Simulation summary

HSE06 gives La2ZnPtO6 [R-3] an electron band mass of 1.00 mₑ.
optB88-vdW gives RuCoPbO6 [P312] (8 GPa) a calculated energy gap of 0.00 eV.
HSE06 predicts that VAg [P4/nmm] has a calculated energy gap of 0.00 eV.
vdW-DF-cx gives Mn5Si [Cmmm] a D(E) averaged from about 0.2 eV below to about 0.2 eV above E_F of 1.223 states/eV per atom, a spin polarization ratio near the Fermi energy of 41.94 % and a largest on-site spin moment of 2.185 μ_B.
PBEsol predicts that Ca2MgTe3 [P-3m1] (remark: without LO-TO splitting) has a highest phonon wavenumber at q = 0 (without LO–TO splitting) of 244 cm^-1.
HSE06 gives AlGaSSe2 [Cc] a calculated energy gap of 3.01 eV.
PBEsol gives Zr2AgAl [P4/mmm] (ε_[110] = +1%, uniaxial) (remark: without LO-TO splitting) a highest phonon wavenumber at q = 0 (without LO–TO splitting) of 300 cm^-1.
PBEsol predicts that MgZr3 [P-6m2] (remark: without LO-TO splitting) has a highest phonon wavenumber at q = 0 (without LO–TO splitting) of 234 cm^-1.
r2SCAN gives ScInF4 [C2/c] an enthalpy of formation of -3.45 eV per atom.
PET-OMat-S (machine-learned potential) predicts that Sc6As2PSe3 [C2/m] has a softest optical mode frequency at q = 0 (negative if unstable) of 90.69 cm^-1.
r2SCAN gives zinc-blende ZnS [F-43m] (ε_[001] = -3%, uniaxial) an E_strained − E_unstrained of 3.328 meV/atom and a longitudinal stress in uniaxial tension (+) or compression (−) of -1.679 GPa.
MACE-MPA-0 (machine-learned potential) gives W5Nb4 [C2/m] a bulk modulus B_0 of 278 GPa.
r2SCAN gives Ti4N3 [Cmmm] an intrinsic resistivity at 300 K of 30.3 uOhm cm.
r2SCAN gives InAlSb2 [R3m] a calculated lowest direct bandgap of 0.776 eV.
rVV10 predicts that Zr2TeSe3Cl4 [Cm] has a V/N of 26.3 Å3/atom.
MACE-MPA-0 (machine-learned potential) gives Pt4CuAl3 [P4/mmm] an enthalpy of formation of -0.82 eV per atom.
r2SCAN gives BaCu2GeS4 [P3_121] (under biaxial strain of -0.8% in the (0001) plane) an ε(0) of 10.3.
LDA gives Sn5SSe3Te [R3m] (ε_[0001] = +1.5%, uniaxial) a V/N of 26.2 Å3/atom.
optB88-vdW gives VMoN2 [P-3m1] an enthalpy of formation of -0.94 eV per atom.
r2SCAN predicts that LaNi2PN [Cmcm] has a ρ_calc of 7.295 g/cm^3, an avg. NN distance r_NN of 2.171 Å, an a of 3.640 Å, a length of lattice vector b of 11.18 Å, a c-axis length of 6.743 Å and an average distance d_avg from P to the 6 nearest atoms of 2.318 Å.
HSE06 gives LaBiAl2O6 [R3] a calculated lowest direct bandgap of 4.732 eV.
LC-ωPBE gives TaNbAs2P2 [P-1] a V/N of 16.3 Å3/atom.
DD-RSH-CAM predicts that RbIF6 [R-3] has a calculated lowest direct bandgap of 7.813 eV.
r2SCAN predicts that Cd5SeTe4 [Imm2] has an electron band mass of 0.09 mₑ.
PBEsol predicts that MoCr2Al [Fm-3m] has a softest optical mode frequency at q = 0 (negative if unstable) of 207.8 cm^-1.
MACE-MPA-0 (machine-learned potential) predicts that Ba2AlNbO6 [P4/mmm] has a G_Hill of 92.07 GPa, a Young's modulus (Voigt–Reuss–Hill average) of 227.7 GPa, a ν_VRH of 0.236, a polycrystalline P-wave velocity of 6.628 km/s, a polycrystalline transverse sound velocity of 3.894 km/s and a Θ_D (elastic) of 540.8 K.
WC gives ScAuS2 [R-3m] a calculated lowest direct bandgap of 1.809 eV.
AM05 predicts that AlSb (under biaxial strain of +0.75% in the (110) plane) has an E_strained − E_unstrained of 1.101 meV/atom and a direction-averaged in-plane stress σ_ip (positive for tension) of 0.789 GPa.
LDA gives F [P2_1/c] a V/N of 11.4 Å3/atom.
HSE06 predicts that MoSi5Sn6 [P3m1] has an enthalpy of formation of 0.41 eV per atom.
r2SCAN predicts that BaPtAs2 [Cmcm] has a D(E) averaged from about 0.2 eV below to about 0.2 eV above E_F of 0.329 states/eV per atom.
HSE06 gives Mg2CdHgTe4 [P3m1] (-2% biaxial strain in the (0001) plane) a V/N of 33.7 Å3/atom.